Calculated properties

r²SCAN gives Rb<sub>2</sub>KCoH<sub>6</sub>(110) surface in Fm-3m, cubic (t<sub>film</sub> = 8.8 Å) a surface energy of 0.47 J/m2.
N12 predicts that InAl<sub>3</sub>PAs<sub>3</sub>(11-20) surface in P3m1, trigonal (t<sub>film</sub> = 10.1 Å) (remark: doubtful: it includes the strain energy of another functional's geometry) has a surface energy of 0.53 J/m2.
HSE06 predicts that VNiGe(110) surface in P2<sub>1</sub>/m, monoclinic (t<sub>film</sub> = 11.3 Å) (remark: doubtful: it includes the strain energy of another functional's geometry) has a surface energy of 2.26 J/m2.
SevenNet-0 (machine-learned potential) gives LaLuO<sub>3</sub>(11-20) surface in P3m1, trigonal (t<sub>film</sub> = 5.6 Å) a surface energy of 1.09 J/m2.
HSE06 gives the (110) surface of CeSiO4 in I41/amd (9.9 Å film) a surface energy of 0.97 J/m2.
PBEsol gives Ti<sub>4</sub>FeNi(110) surface in P4/mmm, tetragonal (t<sub>film</sub> = 8.4 Å) a surface energy of 2.18 J/m2.
MACE-MPA-0 (machine-learned potential) predicts that Sc<sub>2</sub>Cu<sub>2</sub>Bi(101) surface in P4/mbm, tetragonal (t<sub>film</sub> = 6.7 Å) has a surface energy of 1.02 J/m2.
LDA gives Al<sub>2</sub>TeSe<sub>4</sub>(100) surface in I4/m, tetragonal (t<sub>film</sub> = 11.2 Å) (remark: doubtful: it includes the strain energy of another functional's geometry) a surface energy of 0.34 J/m2.
PBEsol predicts that K<sub>2</sub>CaBr<sub>4</sub>(100) surface in C2/m, monoclinic (t<sub>film</sub> = 12.2 Å) has a surface energy of 0.13 J/m2.
PBEsol predicts that CoPTe(010) surface in P2<sub>1</sub>/c, monoclinic (t<sub>film</sub> = 8.7 Å) has a surface energy of 1.18 J/m2.
PBEsol+U predicts that MgTiO<sub>3</sub>(100) surface in P-1, triclinic (t<sub>film</sub> = 10.0 Å) (remark: doubtful: it includes the strain energy of another functional's geometry) has a surface energy of 0.92 J/m2.
r2SCAN+SOC predicts that the (10-10) surface of LuIrSn in P-62m (12.9 Å film) (remark: doubtful: it includes the strain energy of another functional's geometry) has a surface energy of 1.56 J/m2.
HSE06 gives the (11-20) surface of In3Ga2As2Sb3 in R3m (4.4 Å film) (remark: doubtful: it includes the strain energy of another functional's geometry) a surface energy of 0.38 J/m2.
LDA gives MgMnGe(100) surface in P4/nmm, tetragonal (t<sub>film</sub> = 9.6 Å) (remark: doubtful: it includes the strain energy of another functional's geometry) a surface energy of 1.58 J/m2.
LDA gives Al<sub>2</sub>BPAs<sub>2</sub>(11-20) surface in P3m1, trigonal (t<sub>film</sub> = 5.6 Å) (remark: doubtful: it includes the strain energy of another functional's geometry) a surface energy of 0.52 J/m2.
HSE06 gives CoNi<sub>2</sub>Te<sub>2</sub>(010) surface in Ibam, orthorhombic (t<sub>film</sub> = 15.5 Å) (remark: doubtful: it includes the strain energy of another functional's geometry) a surface energy of 0.38 J/m2.
HSE06 gives the (11-20) surface of BaSrPdAl in R3m (11.0 Å film) (remark: doubtful: it includes the strain energy of another functional's geometry) a surface energy of 0.53 J/m2.
r²SCAN predicts that the (010) surface of RbTlCdSe2 in C2/m (8.8 Å film) (remark: doubtful: it includes the strain energy of another functional's geometry) has a surface energy of 0.30 J/m2.
PBEsol gives the (100) surface of ScNbSi in P4/nmm (9.6 Å film) a surface energy of 2.16 J/m2.
r²SCAN predicts that the (010) surface of Ga3AlN2As2 in Cm (8.9 Å film) has a surface energy of 0.01 J/m2.
vdW-DF3-opt1 predicts that VMo<sub>4</sub>Ge<sub>3</sub>(101) surface in I4/mcm, tetragonal (t<sub>film</sub> = 10.9 Å) (remark: doubtful: it includes the strain energy of another functional's geometry) has a surface energy of 2.11 J/m2.
r²SCAN predicts that NpPd<sub>2</sub>Ge<sub>2</sub>(100) surface in I4/mmm, tetragonal (t<sub>film</sub> = 4.1 Å) has a surface energy of 1.21 J/m2.
MACE-MPA-0 (machine-learned potential) gives SrCo<sub>2</sub>Ga<sub>2</sub>(100) surface in P4/nmm, tetragonal (t<sub>film</sub> = 6.2 Å) a surface energy of 0.99 J/m2.
PBEsol predicts that Al<sub>5</sub>P<sub>2</sub>As<sub>2</sub>Sb(11-20) surface in R3m, rhombohedral (t<sub>film</sub> = 8.0 Å) has a surface energy of 0.74 J/m2.